{"compound": "ZrCo4Al", "space_group": "F-43m", "system": "no spin", "method": "r²SCAN", "crystal density [g/cm3]": 7.90, "E_coh [eV/atom]": 4.84, "D(E_F) [per eV per atom]": 1.075}
{"compound": "Heusler Cu₂MnSn", "method": "r²SCAN", "crystal density [g/cm3]": 8.38, "energy above the lowest-energy combination of other phases [meV/atom]": 71, "E_coh [eV/atom]": 3.56, "D(E_F) [per eV per atom]": 0.25}
{"compound": "brucite-type Cd(OH)₂", "method": "r2SCAN+D4", "crystal density [g/cm3]": 4.97, "energy above the lowest-energy combination of other phases [meV/atom]": -24, "experiment": "density = 4.79 g/cm³ (given as specific gravity)"}
{"compound": "Co5Al4Si", "space_group": "P4/mmm", "method": "r²SCAN", "crystal density [g/cm3]": 6.42, "energy above the lowest-energy combination of other phases [meV/atom]": 15, "E_coh [eV/atom]": 4.79, "D(E_F) [per eV per atom]": 0.31}
{"compound": "Mg₅Se₄S", "space_group": "Immm", "method": "r²SCAN", "crystal density [g/cm3]": 3.92, "energy above the lowest-energy combination of other phases [meV/atom]": 17, "E_coh [eV/atom]": 3.66}
{"compound": "InAs₂Se₆", "space_group": "C2/c", "method": "r2SCAN+rVV10", "crystal density [g/cm3]": 4.45, "energy above the lowest-energy combination of other phases [meV/atom]": 109, "E_coh [eV/atom]": 2.93, "D(E_F) [per eV per atom]": 0.02}
{"compound": "BaAu2S2", "space_group": "I41/amd", "method": "r²SCAN", "crystal density [g/cm3]": 7.29, "energy above the lowest-energy combination of other phases [meV/atom]": -61, "E_coh [eV/atom]": 4.04}
{"compound": "Ba₂YGaTe₅", "space_group": "Cmc2₁", "method": "r2SCAN+rVV10", "crystal density [g/cm3]": 5.56, "energy above the lowest-energy combination of other phases [meV/atom]": 0, "E_coh [eV/atom]": 4.24}
{"compound": "YFeSi", "space_group": "P4/nmm", "method": "r²SCAN", "crystal density [g/cm3]": 5.20, "energy above the lowest-energy combination of other phases [meV/atom]": 53, "D(E_F) [per eV per atom]": 0.34}
{"compound": "NiHf₂N₂", "space_group": "I4/mmm", "method": "r²SCAN", "crystal density [g/cm3]": 12.65, "energy above the lowest-energy combination of other phases [meV/atom]": -23, "E_coh [eV/atom]": 6.99, "D(E_F) [per eV per atom]": 0.33}
{"compound": "NaBiS₂", "space_group": "R3̄m", "method": "r2SCAN+rVV10", "crystal density [g/cm3]": 5.26, "energy above the lowest-energy combination of other phases [meV/atom]": -96, "E_coh [eV/atom]": 3.34}
{"compound": "Ba2Y2Zn8O13", "space_group": "P1", "method": "r²SCAN", "crystal density [g/cm3]": 5.53, "energy above the lowest-energy combination of other phases [meV/atom]": 45, "E_coh [eV/atom]": 4.68}
{"compound": "Nb₂Co", "space_group": "I4/mcm", "method": "r²SCAN", "crystal density [g/cm3]": 8.80, "energy above the lowest-energy combination of other phases [meV/atom]": -9, "E_coh [eV/atom]": 5.96, "D(E_F) [per eV per atom]": 0.83}
{"compound": "LaBiSb", "space_group": "Cmce", "method": "r2SCAN+rVV10", "crystal density [g/cm3]": 8.14, "energy above the lowest-energy combination of other phases [meV/atom]": 27, "E_coh [eV/atom]": 4.18, "D(E_F) [per eV per atom]": 0.26}
{"compound": "GaZr₄N₃", "space_group": "P6₃/mmc", "method": "r²SCAN", "crystal density [g/cm3]": 7.03, "energy above the lowest-energy combination of other phases [meV/atom]": 33, "E_coh [eV/atom]": 6.61, "D(E_F) [per eV per atom]": 0.24}
{"compound": "Lu2CoAl3", "space_group": "P63/mmc", "method": "r²SCAN", "crystal density [g/cm3]": 7.65, "energy above the lowest-energy combination of other phases [meV/atom]": -10, "E_coh [eV/atom]": 4.53, "D(E_F) [per eV per atom]": 0.42}